{"formula": "normal Si-Si bond with an extra O atom near the interface of SiO₂ on the (001) face of Si₀.₅Ge₀.₅ strained to Si", "case": "1.6 Å from interface 1 on the Si₀.₅Ge₀.₅ side", "xc": "DFT-r2SCAN", "remark": "one site in one model; shallow levels aren't counted", "stable charge state q for EF anywhere in the Si₀.₅Ge₀.₅ band gap [e]": 0.00}